| compound | space group | case | method | result | measured |
|---|---|---|---|---|---|
| CsTeSe$_3$ | P2$_1$/c, no. 14 | - | HSE06 | computed least direct gap 1.62 eV; computed band gap with spin-orbit coupling 1.27 eV | - |
| NiHfF$_6$ | R$\bar{3}$, no. 148 | - | r2SCAN | density 5.19 g/cm³; energy above competing phases 16 meV/atom; cohesive energy 5.41 eV/atom | - |
| Ag$_2$CdGeS$_4$ | Pna2$_1$, no. 33 | - | perturbation theory (r²SCAN) | electronic permittivity, as AMSET was given it 6.3 | - |
| K$_2$MgS$_2$ | Ibam, no. 72 | - | r2SCAN | density 2.00 g/cm³; energy above competing phases -35 meV/atom; cohesive energy 3.38 eV/atom | - |
| Ba$_4$CaCu$_2$O$_6$(CO$_3$) | Amm2, no. 38 | - | r²SCAN+U+rVV10 | density 5.40 g/cm³; energy above competing phases 8 meV/atom | - |
| Pr3Cu4Si4 | Immm | (013) surface | r2SCAN | work function 3.16 eV | - |
| In$_2$Ga$_4$O$_9$ | C2/m, no. 12 | - | r2SCAN | shear modulus 67 GPa; Young's modulus 176 GPa | - |
| GeV$_2$O$_6$ | P$\bar{1}$, no. 2 | - | r²SCAN+U | shear modulus 69 GPa; Young's modulus 181 GPa | - |
| ordered Mg$_{0.5}$Hg$_{0.5}$Te | I$\bar{4}$2d, no. 122 | temperature: 300 | derived from AMSET without the carriers' screening of phonons (r²SCAN's bands fitted to HSE06's, with spin-orbit coupling), and from the phonons' Boltzmann equation (r²SCAN+rVV10) | peak figure of merit with electrons at 600 K for the lattice scaled from 300 K 0.414 | - |
| ordered Hg$_{0.75}$Cd$_{0.25}$Te | P$\bar{4}$3m, no. 215 | (210) facet | r²SCAN+rVV10 | surface energy 0.29 J/m² | - |
| MgHgSn2P4 | I-4 | - | Boltzmann equation in r²SCAN+rVV10 | share of the lattice thermal conductivity that is tunnelling between modes at 300 K by the Boltzmann equation in r2SCAN 1.34 %; ratio of the best direction's lattice thermal conductivity to the worst's at 300 K by the Boltzmann equation in r2SCAN 1.25; lattice thermal conductivity in its worst direction at 300 K by the Boltzmann equation in r2SCAN 3.84 W/(m K); mean width of the phonons, as a share of their frequency, at 300 K by the Boltzmann equation in r2SCAN 0.91 %; mean lattice thermal conductivity in r2SCAN with dispersion forces at 300 K 4.48 W/(m K) | - |
| inverse perovskite La$_3$SnN | - | - | r²SCAN, from the optical spectrum | plasma energy of the free electrons 4.13 eV | - |
| Ba2YAlTe5 | Cmc21 | - | MPB, on r²SCAN with the gap of HSE06 | shortest wavelength at which a waveguide's dispersion is anomalous 883 nm | - |
| ordered Sr$_{0.5}$Ca$_{0.5}$PbO$_3$ | Pmc2$_1$, no. 26 | wavelength: 248, thickness: 2000, diameter: 50, bias: 3, gap: HSE06, bands: semilocal | a photodiode's simulation (drift-diffusion, with HSE06's gap and AMSET on r²SCAN's bands) | photodiode bandwidth 1.47 GHz; quantum efficiency at 248 nm 100 %; bandwidth-efficiency product 1.47 GHz; saturation current density 162.8 A/cm² | - |
| LaNi$_3$Si$_2$ | P6$_3$/mmc, no. 194 | - | r²SCAN with the coupling to phonons | Sommerfeld coefficient γ in r2SCAN 12.85 mJ/(mol K²) | - |
| BaPtAs | P213 | - | r²SCAN+rVV10 | net magnetic moment 0.00 μB per atom | - |
| Mn$_3$WO$_6$ | R$\bar{3}$, no. 148 | - | r²SCAN+U, with HSE06's ε∞ | highest vibration at Γ, with the longitudinal shift 806 cm⁻¹; static birefringence 1.348 | - |
| Pr$_2$OS$_2$ | P2$_1$/c, no. 14 | - | r²SCAN+rVV10 | density 5.49 g/cm³; energy above competing phases 4 meV/atom | - |
| ordered In$_{0.125}$Ga$_{0.875}$As | F$\bar{4}$3m, no. 216 | - | r²SCAN+rVV10 | lattice thermal conductivity along a at 300 K by the Boltzmann equation in r2SCAN 25.20 W/(m K); lattice thermal conductivity along b at 300 K by the Boltzmann equation in r2SCAN 25.20 W/(m K); lattice thermal conductivity along c at 300 K by the Boltzmann equation in r2SCAN 25.20 W/(m K); free path beyond which half of the heat is carried at 300 K by the Boltzmann equation in r2SCAN 252.8 nm; mean lattice thermal conductivity with one isotope of each element at 300 K by the Boltzmann equation in r2SCAN 25.50 W/(m K); share of the heat-carrying phonons' scattering that is by four-phonon collisions at 300 K by the Boltzmann equation in r2SCAN 9.7 % | - |
| NiAs-type IrSb | - | - | r2SCAN | bulk modulus 178 GPa | - |
| LaPd$_2$Ga$_3$ | P6/mmm, no. 191 | - | Meep, on r²SCAN | wire-grid extinction ratio at 193 nm 18.7 dB; wire-grid transmittance at 193 nm 30 % | - |
| PdS | P42/mmc | - | r2SCAN | density 6.10 g/cm³; energy above competing phases 8 meV/atom; cohesive energy 3.99 eV/atom; states at Fermi level 0.06 per eV per atom | PdS (P42/m): cohesive energy 724 kJ/mol (heats of formation); PdS (tetragonal, P42/m): density 6.6 g/cm³ (298.15 K) |
| Pd$_2$Au$_2$Al | I4/mmm, no. 139 | - | r2SCAN | bulk modulus 163 GPa | - |
| BaCu2O2 | I41/amd | temperature: 300, bands: hse06, doping: 20 | Boltzmann transport with scattering in proportion to the density of states (r²SCAN's bands fitted to HSE06's, with spin-orbit coupling) | Seebeck coefficient with 10²⁰ electrons per cm³ at 300 K, with scattering in proportion to the density of states -39 μV/K; Seebeck coefficient with 10²⁰ holes per cm³ at 300 K, with scattering in proportion to the density of states 128 μV/K | - |